## V_O defect in the interface region of SiO₂ on Si(001), within a-SiO₂, 3.1 Å beyond interface 2, first shell of 2 Si
DFT-r2SCAN results
remark: one site in one model; shallow levels aren't counted
defect charge stable across the Si bandgap: 0.00 e

## (110)-oriented Si with a HfO₂/SiO₂ stack on top, Si dangling bond (backed by three Si, a centre of the Pb family) with added F near the interface, at a depth of 0.9 Å in Si, measured from interface 1 between its upper (110) face and SiO₂
DFT-HSE06 results
remark: one site in one model; shallow levels aren't counted; a lower structure may be missing
defect charge stable across the Si bandgap: 0.00 e